DFT results

We ran r2SCAN-D4//ωB97X-D3(BJ) on the gas-phase protolysis TiCpCl3 + CH3OH → Ti(CH3O)Cl3 + CpH (remark: the same calculation in ωB97M-V missed its lab check on transition metals' reaction enthalpies) and found that its reaction enthalpy at 298 K is 0.6 kJ/mol.